r²SCAN on HSE06 geometries run on C (Fd-3m), vacancy of C next to a vacancy of C, charge +1, spin 1/2, about Cs symmetry, nucleus: C with 3 C at 1.49 to 1.50 Å, 3.07 Å from the atom with the most spin, mean of 2 alike (remark: may be spin-contaminated; in a test radical the isotropic part was over 25% off the all-electron value) finished: isotropic ¹³C hyperfine coupling constant = 158 MHz, dipolar part of the ¹³C hyperfine interaction, (A∥ − A_iso)/2 = 38.8 MHz
PBEsol on HSE06 geometries run on 4H-silicon carbide, Mn_{Si}, 4H polytype, charge -2, spin 5/2, on the hexagonal site of Si, about C3v symmetry, nucleus: C with 4 Si at 1.87 to 1.91 Å, 4.79 Å from the atom with the most spin, mean of 3 alike finished: isotropic ¹³C hyperfine coupling constant = 1.82 MHz, dipolar part of the ¹³C hyperfine interaction, (A∥ − A_iso)/2 = 0.25 MHz, Voronoi spin population of the atom = 0.007 electrons
HSE06 hybrid DFT run on wurtzite AlN (P63mc), interstitial C, charge +1, spin 1/2, about Cs symmetry, nucleus: C with 1 N at 1.24 Å and 2 Al at 1.95 to 1.96 Å, part of the defect, 1.24 Å from the atom with the most spin finished: isotropic ¹³C hyperfine coupling constant = -17.8 MHz, dipolar part of the ¹³C hyperfine interaction, (A∥ − A_iso)/2 = 33.9 MHz, Voronoi spin population of the atom = 0.272 electrons, local s-channel spin population (PAW-sphere projection) = 0.003 electrons, PAW-sphere p spin population of the atom = 0.151 electrons
HSE06 hybrid DFT run on α-aluminium oxide (R-3c), H_{i}–C_{Al} center, charge -1, spin 1/2, about C1 symmetry, nucleus: C with 1 H at 1.05 Å and 2 O at 1.40 to 1.42 Å, part of the defect and with the most spin (remark: this charge is never the stable one) finished: isotropic ¹³C hyperfine coupling constant = 446 MHz, dipolar part of the ¹³C hyperfine interaction, (A∥ − A_iso)/2 = 78.1 MHz, Voronoi spin population of the atom = 0.703 electrons, local s-channel spin population (PAW-sphere projection) = 0.072 electrons, PAW-sphere p spin population of the atom = 0.405 electrons
HSE06 hybrid DFT run on silicon, C_{i}–S_{Si} center, charge +1, spin 1/2, about Cs symmetry, nucleus: C with 1 S at 1.74 Å and 2 Si at 1.89 Å, part of the defect and with the most spin finished: isotropic ¹³C hyperfine coupling constant = 74.3 MHz, dipolar part of the ¹³C hyperfine interaction, (A∥ − A_iso)/2 = 53.0 MHz, Voronoi spin population of the atom = 0.575 electrons, local s-channel spin population (PAW-sphere projection) = 0.020 electrons, PAW-sphere p spin population of the atom = 0.297 electrons
r²SCAN on HSE06 geometries run on sinoite (disilicon dinitride oxide), H_{i}–C_{N} center, charge -1, spin 1/2, about C1 symmetry, nucleus: C with 1 H at 1.76 Å and 3 Si at 1.77 to 1.78 Å, part of the defect, 1.76 Å from the atom with the most spin (remark: this charge is never the stable one; in a test radical the isotropic part was over 25% off the all-electron value) finished: isotropic ¹³C hyperfine coupling constant = 77.4 MHz, dipolar part of the ¹³C hyperfine interaction, (A∥ − A_iso)/2 = 33.5 MHz